Compound, Space group, Method, Remark, ΔH_mix relative to Sn2Te (Cmcm) and Ge2Te (Cmcm) [meV per atom]
ordered Sn1.25Ge0.75Te, Cm, DFT-HSE06, doubtful: it includes the strain energy of another functional's geometry, 62.34